Simulation summary

* Ga₂CdO₄ [Cc]: SevenNet-l3i5 (machine-learned potential) formation energy per atom -1.56 eV atom⁻¹ [experiment: Ga2CdO4 (Fd-3m): formation enthalpy = -2.008 eV/atom (298 K)]
* TiW2NbSi4 [Pmm2]: LDA formation energy per atom -0.30 eV atom⁻¹
* Sn₃PbCo₃Mn [R3]: GGA-PBEsol formation energy per atom 0.18 eV atom⁻¹
* AsTaO₂Se₂ [Cmmm]: r²SCAN (remark: doubtful: it includes the strain energy of another functional's geometry) formation energy per atom -1.08 eV atom⁻¹
* Al₅GaN₃As₃ [P3m1]: GGA-PBEsol formation energy per atom -0.48 eV atom⁻¹
* In₄SSe₅, two-dimensional (2D) nanosheet: GGA-PBEsol formation energy per atom -0.48 eV atom⁻¹
* Al₂ScIn₃N₆ [P31m]: PET-MAD-S 1.6 (machine-learned potential) formation energy per atom -0.86 eV atom⁻¹
* CdCaLi₄Si₂ [R-3m]: SevenNet-0 (machine-learned potential) formation energy per atom -0.24 eV atom⁻¹
* TiSiC₂ [P3m1]: PET-OMAD-S (machine-learned potential) formation energy per atom -0.12 eV atom⁻¹
* SnCd₂MgO₄ [Amm2]: PBE+D3(BJ) formation energy per atom -1.39 eV atom⁻¹
* HfZrTa2Te8 [P2/m]: LDA (remark: doubtful: it includes the strain energy of another functional's geometry) formation energy per atom -0.53 eV atom⁻¹
* BiRuSc₂O₆ [R3]: GGA-PBEsol formation energy per atom -2.24 eV atom⁻¹
* TiZrPb₂O₆ [P4/mmm], initial space group Cmmm: GGA-PBE formation energy per atom -2.37 eV atom⁻¹
* Pd₁₀LaNa [P6/mmm]: LDA (remark: doubtful: it includes the strain energy of another functional's geometry) formation energy per atom -0.24 eV atom⁻¹
* Fe₃PtSiS₂ [R-3m]: GGA-PBEsol formation energy per atom -0.13 eV atom⁻¹
* PdSeTe [P3m1]: PBE+D3(BJ) formation energy per atom -0.33 eV atom⁻¹
* Bi₂Sb₂SeTe₅ [Cm]: PBE+D3(BJ) formation energy per atom -0.15 eV atom⁻¹
* Ge₃As₄ [P31c]: GGA-PBEsol formation energy per atom 0.13 eV atom⁻¹
* Hf₂AlKO₆ [P4/mmm]: GGA-PBE formation energy per atom -2.39 eV atom⁻¹
* 3C-SiC [F-43m]: LDA formation energy per atom -0.27 eV atom⁻¹ [experiment: formation enthalpy = -65.3 kJ/mol (cubic, beta, 298.15 K)]
* NiTi₇Si₈ [Pm]: r²SCAN formation energy per atom -0.66 eV atom⁻¹
* GeSe [F-43m]: rev-vdW-DF2 formation energy per atom 0.05 eV atom⁻¹ [experiment: GeSe (Pnma): formation enthalpy = -50.3 kJ/mol, or -0.26066 eV/atom (298.15 K)]
* SnCuNi₂ [F-43m]: GGA-PBE formation energy per atom -0.05 eV atom⁻¹
* Ru₄GeSi₃ [R3]: GGA-PBE formation energy per atom -0.53 eV atom⁻¹